Simulation summary

PbMn2O3 (C2/c, No. 15) / r²SCAN+U / total magnetic moment per atom: 0.0 μB per atom
LaGdI5Br (P1, No. 1) / r²SCAN (remark: the magnetic order is undecided) / total magnetic moment per atom: 0.9 μB per atom
ordered Rb0.5K0.5Sn (C2/c, No. 15) / r²SCAN / total magnetic moment per atom: 0.0 μB per atom
VOF2 (Cc) / r²SCAN / total magnetic moment per atom: 0.0 μB per atom
Cs2AgAlC6 (Pmm2) / r²SCAN / total magnetic moment per atom: 0.0 μB per atom
AlMoO3 (R32, No. 155) / r²SCAN+U / total magnetic moment per atom: 0.6 μB per atom
cesium trifluorostannate (Pnma, No. 62) / r²SCAN / total magnetic moment per atom: 0.0 μB per atom
YMgPd (P-62m, No. 189) / GGA-PBE / total magnetic moment per atom: 0.0 μB per atom
KLi3TiO4 (Fmm2, No. 42) / r²SCANh / total magnetic moment per atom: 0.0 μB per atom
EuZnF4 (I41/a, No. 88) / r²SCAN (remark: the magnetic order is undecided) / total magnetic moment per atom: 1.2 μB per atom
Li5Ni3N3 (P-62m, No. 189) / r²SCAN / total magnetic moment per atom: 0.0 μB per atom
GdPaPt2 (Amm2, No. 38) / r²SCAN (remark: the magnetic order is undecided) / total magnetic moment per atom: 0.0 μB per atom
LuMnF6 (C2/c) / r²SCAN+U (remark: the magnetic order is undecided) / total magnetic moment per atom: 0.5 μB per atom
NbFe3Co4 (Im-3m, No. 229) / r²SCAN / total magnetic moment per atom: 1.9 μB per atom
HoRhBi (Pnma) / GGA-PBE (remark: 4f moments left out) / total magnetic moment per atom: 0.0 μB per atom
Ti2TcSi6 (C222) / r²SCAN / total magnetic moment per atom: 0.0 μB per atom
ordered Cs0.5Na0.5CdI3 (C2, No. 5) / HSE / total magnetic moment per atom: 0.0 μB per atom
Mo2CrB2 (P4/mbm, No. 127) / GGA-PBE / total magnetic moment per atom: 0.0 μB per atom
Cr2CClF (P2/m, No. 10) / r²SCAN+rVV10 / total magnetic moment per atom: 0.0 μB per atom
HgC2F6 (R-3m, No. 166) / r²SCAN+rVV10 / total magnetic moment per atom: 0.0 μB per atom
disilyl telluride (Pnn2, No. 34) / r²SCAN+rVV10 / total magnetic moment per atom: 0.0 μB per atom
La2MgReO6 (R-3) / r²SCAN / total magnetic moment per atom: 0.0 μB per atom
K2CuMnF6 (P4/mmm, No. 123) / r²SCAN+U / total magnetic moment per atom: 0.4 μB per atom
NbSeF (P63mc, No. 186) / r²SCAN / total magnetic moment per atom: 0.0 μB per atom